DFT results

interstitial O at the metastable form of the coincidence interface of Si-terminated NiSi2(111) with O-terminated α-quartz SiO2(0001), 1 solute per 0.88 nm², 7:4 surface unit cell match, twist angle 19.1°, SiO2 strain 2.4% and 2.4% by r2SCAN meta-GGA (remark: not checked against measurements; an idealized interface, with no sites tried inside the SiO2; the partner has distorted; the clean interface may be only metastable; the conductor would break within itself first; the fracture surfaces are metastable; the bare oxygen-rich face may have a lower form) -> surface segregation energy of an interstitial solute from bulk NiSi2 onto the NiSi2 fracture surface (< 0 when bound) -3.16 eV
interstitial C at the metastable form of the coincidence interface of Si-terminated NiSi2(111) with N-terminated TiN(111), 1 solute per 0.88 nm², 7:12 surface unit cell match, twist angle 10.9°, TiN strain -2.8% and -2.8% by r2SCAN meta-GGA (remark: not checked against measurements; an idealized interface, with no sites tried inside the TiN; the clean interface may be only metastable; the conductor would break within itself first; the fracture surfaces are metastable) -> surface segregation energy of an interstitial solute from bulk NiSi2 onto the NiSi2 fracture surface (< 0 when bound) -2.08 eV